DFT results

formula & space group & system & theory & remark & electron affinity χ [eV] \\
\hline
Al$_3$Ga$_2$As$_3$Sb$_2$ & Imm2 & (100) surface, 4.1 Å thin film & HSE06 & - & 3.67 \\
chalcopyrite AlLiTe$_2$ & - & (110) surface, 11.2 Å thin film & r2SCAN & - & 3.44 \\
CsClF$_6$ & R-3 & (11-20) surface, 15.8 Å thin film & r2SCAN+SOC & - & 4.59 \\
LaNa$_3$Cl$_6$ & R-3 & (11-20) surface, 10.5 Å thin film & r2SCAN & - & 2.93 \\
HgCd$_2$Te$_3$ & - & thin (100)-oriented layer, ~14 Å thick ({11-20} of the parent hexagonal lattice), outermost Te replaced by S & HSE06 & - & 4.29 \\
GeSiO4 & P-421m & (001) surface, 16.7 Å film & HSE06@PBE & - & 4.77 \\
AgScSe$_2$ & P2$_1$2$_1$2$_1$ & (100) surface, 6.0 Å thin film & r2SCAN & - & 4.20 \\
SnZrS$_3$Se & Pmn2$_1$ & free-standing 2D crystal, N = 2 layers & rVV10 & doubtful & 6.28 \\
ordered Ga$_{0.6}$Al$_{0.4}$As & I-4m2 & (100) surface, 8.0 Å thin film & LDA & - & 4.17 \\
MgGeN2 & P21/c & (001) surface, 8.3 Å film & HSE12 & - & 3.23 \\
InKGe$_2$O$_6$ & C2/c & (001) surface, 5.4 Å thin film & r2SCAN & - & 4.70 \\
ThBaSb$_2$ & R-3m & (11-20) surface, 9.2 Å thin film & HSE06 & - & 3.02 \\
KSbF$_6$ & Fm-3m & (001) surface, 13.6 Å thin film & r2SCAN & - & 3.98 \\
CuPS & Pnma & (010) surface, 5.3 Å film & HSE03 & doubtful: this k-mesh is coarse for a metal & 3.43 \\
β-TeI & - & free-standing 2D crystal, N = 2 layers & rev-vdW-DF2 & - & 5.03 \\
CrCuS$_2$ & R3m & (11-20) surface, 6.9 Å thin film & r2SCAN & - & 4.97 \\
PbKP & P6$_3$mc & (11-20) surface, 4.1 Å thin film & r2SCAN & - & 1.98 \\
CaSrGe & P4/nmm & (100) surface, 12.2 Å thin film & HISS & - & 2.56 \\
Ga$_3$PAs$_2$ & Cmc2$_1$ & (010) surface, 10.2 Å thin film & r2SCAN+SOC & - & 3.82 \\
NbSe$_2$I$_2$ & - & free-standing 2D crystal & SCAN+rVV10 & - & 4.11 \\
SnZrSr$_2$O$_6$ & P2$_1$/c & (010) surface, 8.7 Å thin film & SG4 & - & 3.03 \\
ordered Ba$_2$Si$_{0.5}$Ge$_{0.5}$ & R-3m & (11-20) surface, 11.1 Å thin film & r2SCAN & - & 2.19 \\
VCsS$_3$ & P-1 & (100) surface, 10.3 Å thin film & r2SCAN & doubtful & 4.15 \\
α-HGaO$_2$ & Pnma & (010) surface, 7.4 Å thin film & HSE06 & - & 3.35 \\